Calculated properties

r2SCAN+U run on MnF3 (Pbam) (remark: has imaginary modes; may be too low, without LO-TO splitting) finished: high-frequency edge of the phonon DOS = 631 cm^-1
r2SCAN+U run on rhombohedral ZnCo3O7 (No. 148) finished: high-frequency edge of the phonon DOS = 724 cm^-1, highest Γ-point LO phonon wavenumber = 712 cm^-1, average phonon frequency = 433 cm^-1, first-moment Debye temperature = 831 K, largest frequency gap in the phonon band structure = 14 cm^-1, vibrational zero-point energy = 80.6 meV atom⁻¹
DFT (r2SCAN) run on CdZnSeS (P3m1) finished: high-frequency edge of the phonon DOS = 305 cm^-1, highest Γ-point LO phonon wavenumber = 305 cm^-1, average phonon frequency = 159 cm^-1, first-moment Debye temperature = 304 K, largest frequency gap in the phonon band structure = 19 cm^-1, vibrational zero-point energy = 29.5 meV atom⁻¹
DFT (r2SCAN) run on BaCo2S3 (Cmcm) (remark: has imaginary modes; may be too low, without LO-TO splitting) finished: high-frequency edge of the phonon DOS = 378 cm^-1
DFT (r2SCAN) run on monoclinic Cu3(CO3)2(OH)2 (No. 14) finished: high-frequency edge of the phonon DOS = 3616 cm^-1, highest Γ-point LO phonon wavenumber = 3616 cm^-1, average phonon frequency = 677 cm^-1, first-moment Debye temperature = 1299 K, largest frequency gap in the phonon band structure = 2021 cm^-1, vibrational zero-point energy = 126.0 meV atom⁻¹
r2SCAN+U run on monoclinic Ca2ScCrO6 (No. 14) (remark: has imaginary modes; may be too low, without LO-TO splitting) finished: high-frequency edge of the phonon DOS = 771 cm^-1
r2SCAN+rVV10 run on orthorhombic GeTe (No. 59) (remark: has imaginary modes; may be too low, without LO-TO splitting) finished: high-frequency edge of the phonon DOS = 175 cm^-1
DFT (r2SCAN) run on orthorhombic ZnSnAsP (No. 24) finished: high-frequency edge of the phonon DOS = 338 cm^-1, highest Γ-point LO phonon wavenumber = 335 cm^-1, average phonon frequency = 188 cm^-1, first-moment Debye temperature = 360 K, largest frequency gap in the phonon band structure = 51 cm^-1, vibrational zero-point energy = 34.9 meV atom⁻¹